crystal	symmetry	system	functional	remark	result
Ag8Cu	R-3	(0001) surface, 20.8 Å film	r2SCAN+SOC	doubtful: it includes the strain energy of another functional's geometry	surface energy per unit area 0.9 J m-2
CsInBr2	C2/c, no. 15	(0 0 1) slab, 10.0-Å-thick slab	PBEsol	-	electron affinity (EA) 2.2 eV
GeCr2VSe4S2	P1, no. 1	-	PBEsol	-	calculated Eg 0.0 eV
Sn2TeS6	P-31m	sheet, 4 layers	revTPSS	-	electron affinity (EA) 4.9 eV
RbMgBiCl6	P312	neutral Li interstitial, 27-atom cell, from the pure elements	LDA	doubtful: it includes the strain energy of another functional's geometry	formation energy -1.1 eV
BiGaO3	Pmc2_1, no. 26	substitutional germanium on the bismuth site, substitution level 1/6	DD-RSH-CAM	-	calculated energy gap between occupied and unoccupied states 2.094 eV; cell spin magnetic moment 1 μB; largest local magnetic moment (spin contribution) 0.181 μB
Mg4Ag3In	P4/mmm, no. 123	neutral silver vacancy (site 2 of 3), 64 atoms per supercell, pure elements as reference	HSE06	doubtful: it includes the strain energy of another functional's geometry	formation energy 0.7 eV
YCu3Al2	P6/mmm, no. 191	neutral yttrium-on-aluminum antisite defect, 54 atoms per supercell, pure elements as reference	r2SCAN+SOC	doubtful: it includes the strain energy of another functional's geometry	formation energy 2.0 eV